DFT results

Compound	Space group	Theory	Result
hexagonal Zr5Pb3P (zirconium lead phosphide)	P6_3/mcm	PBEsol, quasi-harmonic to first order	average linear thermal expansion coefficient from 300 to 1000 K calculated with PBEsol 10.2 10⁻⁶/K; orientationally averaged linear TEC α at T = 300 K (GGA-PBEsol) 9.7 10⁻⁶/K; GGA-PBEsol mean Grüneisen coefficient at 300 K 1.71; PBEsol thermal pressure coefficient at 300 K 3.19 MPa/K
orthorhombic Zr3NiO (zirconium nickel oxide)	Cmcm	PBEsol, quasi-harmonic to first order	average linear thermal expansion coefficient from 300 to 1000 K calculated with PBEsol 8.9 10⁻⁶/K; orientationally averaged linear TEC α at T = 300 K (GGA-PBEsol) 8.1 10⁻⁶/K; GGA-PBEsol mean Grüneisen coefficient at 300 K 1.62